AuSbTe [C2/c]
functional: r2SCAN+rVV10
cell volume per atom: 27 A^3/atom

LaTe3 [#63]
functional: vdW-DF3-opt2
magnetic moment: 0.0 μ_B/atom